DFT results

compound; space group; system; functional; remark; result
monoclinic ZnGaInO₄; P2/m, No. 10; Zn on the In site (Zn(In)), Ga and Zn ordered in rows, charge +1, spin 1, on the In site with 6 O at a mean 2.19 Å, about Cs symmetry, nucleus: O with 2 Zn at 2.04 to 2.05 Å and 2 In at 2.16 to 2.22 Å, 2.61 Å from the atom with the most spin, mean of 2 alike; hybrid DFT (HSE06); -; "isotropic ¹⁷O HFCC -12.5 MHz; ¹⁷O axial hyperfine parameter b with A∥ = a + 2b -24.8 MHz; nuclear quadrupole coupling constant of ¹⁷O -5.80 MHz; asymmetry parameter of the electric-field-gradient (EFG) tensor 0.13; spin density integrated over the atom's Voronoi cell 0.312 electrons; PAW-sphere s spin population of the atom 0.005 electrons"
beta-Ga₂O₃; -; O-Si pair (Oᵢ–Si(Ga)), charge 0, spin 1/2, on the Ga site with 4 O at a mean 1.84 Å, about C1 symmetry, nucleus: O with 1 Si at 1.70 Å, part of the defect and with the most spin; r²SCAN on HSE06 geometries; "this charge is never the stable one; in a test radical the isotropic part was over 25% off the all-electron value"; "isotropic ¹⁷O HFCC -80.9 MHz; ¹⁷O axial hyperfine parameter b with A∥ = a + 2b -108 MHz"
wurtzite ZnO; P63mc; Cu on Zn's site, charge 0, spin 1/2, about Cs symmetry, nucleus: O with 3 Zn at 1.96 to 1.97 Å and 1 Cu at 2.01 Å, 2.01 Å from the atom with the most spin; hybrid DFT (HSE06); its structure isn't quite that of the measured centre; "isotropic ¹⁷O HFCC -4.10 MHz; ¹⁷O axial hyperfine parameter b with A∥ = a + 2b -4.13 MHz; nuclear quadrupole coupling constant of ¹⁷O 0.62 MHz; asymmetry parameter of the electric-field-gradient (EFG) tensor 0.77; spin density integrated over the atom's Voronoi cell 0.020 electrons; PAW-sphere s spin population of the atom 0.001 electrons"
baddeleyite-type HfO₂; -; Al dopant on a Hf site (Al(Hf)), charge +1, spin 1, about C1 symmetry, nucleus: O with 1 Al at 2.10 Å and 2 Hf at 2.25 to 2.36 Å, with the most spin; DD-PBE0 on HSE06 geometries; a lower, rearranged state exists; "isotropic ¹⁷O HFCC -25.5 MHz; ¹⁷O axial hyperfine parameter b with A∥ = a + 2b -62.2 MHz; nuclear quadrupole coupling constant of ¹⁷O -13.7 MHz; spin density integrated over the atom's Voronoi cell 0.885 electrons"